{"formula": "HfCr6P4", "sg": "No. 187", "xc": "HSE", "E_f [eV atom⁻¹]": -0.03}
{"formula": "Ca2CdCuO4", "sg": "No. 65", "xc": "SevenNet-l3i5 (machine-learned potential)", "remark": "without LO-TO splitting", "maximum zone-center phonon frequency (no LO-TO splitting) [1/cm]": 666}
{"formula": "BaCa3S4", "sg": "No. 123", "case": "on the lattice of BaSr3S4", "xc": "r²SCAN", "elastic stiffness c33 [GPa]": 58.30, "elastic stiffness c44 [GPa]": 27.14, "Poisson's ratio (Hill)": 0.173, "longitudinal wave speed c_L in a polycrystal [km s⁻¹]": 4.943, "v_t (polycrystal) [km s⁻¹]": 3.108, "θ_D from elastic constants [K]": 331.0}
{"formula": "CSe2", "sg": "No. 194", "xc": "HSE", "remark": "doubtful: it includes the strain energy of another functional's geometry", "total-energy difference E − E_Cmce [meV/atom]": 1115}
{"formula": "wurtzite AlAs", "case": "-1% uniaxial strain along [0001]", "xc": "GW (G0W0@PBE)", "theoretical band gap [eV]": 2.34, "expt.": "unstrained AlAs (zincblende, F-43m): band gap = 2.23 eV (0 K)"}
{"formula": "Ni3AuIn2", "sg": "No. 191", "case": "-2.4% biaxial strain in the (0001) plane", "xc": "GGA-PBEsol", "V/N [Å3/atom]": 15.8}
{"formula": "Au2InBi", "sg": "No. 123", "case": "-1.5% uniaxial strain along [100]", "xc": "PET-MAD-S 1.6 (machine-learned potential)", "E(ε) − E(0) [meV/atom]": 0.405, "σ_uniaxial (tensile > 0) [GPa]": -0.276}
{"formula": "BN", "sg": "No. 187", "case": "+3% uniaxial strain along [1-100], other dimensions held", "xc": "r²SCAN+rVV10", "average nearest-neighbour interatomic distance [Å]": 1.459, "minimum first-shell coordination distance d_min of N [Å]": 1.459, "distance from N to its farthest first-shell neighbor [Å]": 1.481}
{"formula": "Ba2AlSnAs", "sg": "No. 11", "xc": "r²SCAN", "V/N [Å3/atom]": 36.5}
{"formula": "La2Pt4InSi3", "sg": "No. 115", "case": "+1% biaxial strain in the (001) plane", "xc": "GGA-PBEsol", "theoretical band gap [eV]": 0.00}
{"formula": "Ti2MnIr2CoAl2", "sg": "No. 115", "xc": "AM05", "density of states N(E) averaged over approximately E_F ± 0.2 eV [states/eV per atom]": 0.355, "max. atomic spin moment m_s [μB]": 0.030}
{"formula": "Zr3TiS8", "sg": "Cmmm", "xc": "BEEF-vdW", "E_f [eV atom⁻¹]": -1.43}